Simulation summary

r²SCAN+rVV10 run on initially bare α-quartz SiO2(0001), closed by siloxane bridges, after replacing 0.7 O per nm² by S, 1.44 nm² cell finished: initial mean Bader charge of surface Si later bonded to 1 added S = 3.35 e, q_Si from Bader analysis, averaged over surface Si with 1 bonded added S, after modification = 3.23 e, d_bb(Si–O), mean over intact back bonds, before modification, surface Si bonded to 1 added S = 1.612 angstrom, average length of the unbroken Si–O back bonds after surface modification, for surface Si atoms with 1 added S attached = 1.618 angstrom